At the r²SCAN+rVV10 level, AlO3Sc (space group R3c, #161) shows a magnetization M of 0.0 μ_B/atom.